According to ωB97M-V/C-PCM//B3LYP-D4, Si–Si bond cleavage by water in the Si cluster model SiH2(SiH3)-SiH3 in the aqueous phase (4 additional explicit water molecules, pure water, direct pathway without an adduct) (remark: this method missed its lab check) has a ΔG‡(25 °C, largest rise from reactants or any earlier minimum) of 142.5 kJ mol⁻¹ and a log10 of the Eyring rate constant per bond (s⁻¹) in pure water at 25 °C of -12.2. According to ωB97M-V/C-PCM//B3LYP-D4, the aqueous cleavage of the Si-O bond of Si(OH)2-O in the ring Si(OH)2O(SiH2O)3 (a cluster model of SiO2) by HF2⁻ with NH4⁺ (microsolvated by 3 additional H2O, c(preassociated etchant) = 1 mol/L, associative path) (remark: this method missed its lab check) has a ΔG‡(25 °C, largest rise from reactants or any earlier minimum) of 44.9 kJ mol⁻¹ and a decadic logarithm of the Eyring–Polanyi rate per bond in s⁻¹ at 25 °C with the pre-formed etchant complex at 1 mol dm⁻³ of 4.9. According to LC-ωPBE-D3(BJ)/SMD//B3LYP-D4, the corner-site Si(OH)-Si bond of a Si10 cluster model of H-terminated Si(111), oxidized in water by ClO⁻ (3 extra explicit H2O, [etchant] = 1 M, multistep oxidation, not the lowest path found) (remark: this method missed its lab check; only the oxidant's O transfer was searched, and its Cl transfer may be much faster) has a ΔG‡(25 °C, largest rise from reactants or any earlier minimum) of 83.7 kJ mol⁻¹. At the ωB97M-V/SMD//B3LYP-D4 level, the aqueous oxidation of the Si-Si bond of SiH(OH)2-SiH3 (a cluster model of silicon) by H2O2 with HCl (3 further explicit waters, etchant at 1 mol/L, its parts already together, multistep oxidation) (remark: this method missed its lab check) shows a ΔG‡(25 °C, largest rise from reactants or any earlier minimum) of 93.3 kJ mol⁻¹ and a decadic logarithm of the Eyring–Polanyi rate per bond in s⁻¹ at 25 °C with the pre-formed etchant complex at 1 mol dm⁻³ of -3.6. At the LC-ωPBE-D3(BJ)/SMD//B3LYP-D4 level, OH⁻ attack, with N(CH3)4⁺, on the Si-Si bond of SiHF-Si in water, at an edge site of a ten-atom Si cluster capped with H that models a Si(100) surface (microsolvated by 3 additional H2O, c(preassociated etchant) = 1 mol/L, associative path) (remark: this method missed its lab check; rough, as its top isn't a saddle) shows a ΔG‡(25 °C, largest rise from reactants or any earlier minimum) of 27.7 kJ mol⁻¹ and a decadic logarithm of the Eyring–Polanyi rate per bond in s⁻¹ at 25 °C with the pre-formed etchant complex at 1 mol dm⁻³ of 7.9. At the ωB97M-V/C-PCM//B3LYP-D4 level, the aqueous oxidation of the Ge-Ge bond of GeH3-GeH3 (a cluster model of germanium) by H2O2 with HCl (3 further explicit waters, etchant at 1 mol/L, its parts already together, one-step oxidation) (remark: this method missed its lab check; probably too high, as this functional overestimates saddles with a long O-O bond; ωB97M-V's barriers for Ge and SiGe are far above those from measured etch rates) shows a ΔG‡(25 °C, largest rise from reactants or any earlier minimum) of 151.8 kJ mol⁻¹ and a decadic logarithm of the Eyring–Polanyi rate per bond in s⁻¹ at 25 °C with the pre-formed etchant complex at 1 mol dm⁻³ of -13.8. According to ωB97M-V/SMD//B3LYP-D4, the aqueous cleavage of the Si-O bond of Si(CH2CH2CF3)(OH)2-OSiH3 (a cluster model of a low-k film or a silane's monolayer) by acid hydrolysis with H3O⁺ (3 further explicit waters, etchant at 1 mol/L, associative path) (remark: this method missed its lab check; probably too high, as the hydronium must stay beside the bond) has a ΔG‡(25 °C, largest rise from reactants or any earlier minimum) of 97.2 kJ mol⁻¹, a log10 of the Eyring rate constant per bond (s⁻¹) at 25 °C and 1 M etchant of -4.2 and a decimal logarithm of the second-order Eyring rate coefficient per bond in dm³ mol⁻¹ s⁻¹ at 25 °C and infinite dilution of -4.2. According to ωB97M-V/SMD//B3LYP-D4, Si-C bond oxidation in Si(OSiH3)(OH)2-CH3 (cluster model of a low-k organosilicate) by peracetic acid, aqueous phase (stepwise oxidation mechanism, 3 additional explicit waters, etchant concentration 1 mol/L) (remark: this method missed its lab check; B3LYP-D4 and ωB97M-V disagree, so the saddle may be misplaced; probably too high, as this functional overestimates saddles with a long O-O bond) has a ΔG‡(25 °C, largest rise from reactants or any earlier minimum) of 161.4 kJ mol⁻¹, a log10 of the Eyring rate constant per bond (s⁻¹) at 25 °C and 1 M etchant of -15.5 and a decimal logarithm of the second-order Eyring rate coefficient per bond in dm³ mol⁻¹ s⁻¹ at 25 °C and infinite dilution of -15.5.